Simulation summary

Calculations on the initial uptake of bis(cyclopentadienyl)cobalt after the inhibitor bis(dimethylamino)dimethylsilane (100 Pa; a layer with a one-molecule gap in each cell wherever it stays, which leaves SiOCH with none) on bare Cu(111) vs. methylated a-SiO2 as a SiOCH model (2.8 nm⁻² Si-CH3, 1.4 nm⁻² OH) (precursor at 10 Pa) with transition-state theory on r2SCAN+rVV10 (no better than guessing on published processes) (remark: this method missed its lab check on sticking probabilities; first steps on ideal surfaces, not a film's selectivity; one patch of a glass that a learned potential made; the slab may have a lower form; this approach missed its lab check on selectivity; uptake on Cu(111) may be too high) yield a log10 of the uptake rate on Cu(111) over that on SiOCH (150 °C) of 7.7, a log10 of the uptake rate on Cu(111) over that on SiOCH (250 °C) of 6.0 and a log10 of the uptake rate on Cu(111) over that on SiOCH (350 °C) of 4.8.
Calculations on interstitial P in tungsten (W) in Im-3m, No. 229 (under 1 bar each of PH3 and H2, if no compound forms) with r²SCAN (remark: not checked against measurements) yield a log10 of the solubility in P atoms per host atom (100 °C) of -77.1, a log10 of the solubility in P atoms per host atom (400 °C) of -42.4 and a log10 of the solubility in P atoms per host atom (800 °C) of -26.2.
Calculations on bis(ethylcyclopentadienyl)ruthenium adsorbed on a full inhibitor layer of trichloro(propyl)silane (bound by Si(nPr)Cl3 + H* → SiC3H7Cl2* + HCl; 2.6 per nm²) on amorphous Si3N4 surface with 4.3 NH2 nm⁻² and 4.3 NH nm⁻² (1.16 nm² cell) with transition-state theory on r2SCAN+rVV10 (remark: not checked against measurements; one patch of a glass that a learned potential made; the slab has a lower form; with estimated vibrations) yield a Arrhenius activation energy of molecular desorption (250 °C) of 0.73 eV, a log10 of the prefactor of molecular desorption in s⁻¹ (250 °C) of 18.2, a log10 of the rate constant of molecular desorption in s⁻¹ (150 °C) of 9.5, a log10 of the rate constant of molecular desorption in s⁻¹ (250 °C) of 11.2 and a log10 of the rate constant of molecular desorption in s⁻¹ (350 °C) of 12.3.
With PBEsol ΔSCF on r2SCAN+rVV10 geometries, we obtain for a Br atom (in BrSi; bonded to Si) of reacted SiBr4 (split into BrSi (on Ru) and 3 × Br (on Ru)) on clean Ru(0001) surface (coverage 0.99 per nm²) (remark: not checked against measurements; other products may be lower) a core-level Br 3d5/2 binding-energy shift (relative to Br bonded to Si in gaseous SiBr4, after adding the adsorbate-free surface's work function) of -2.21 eV.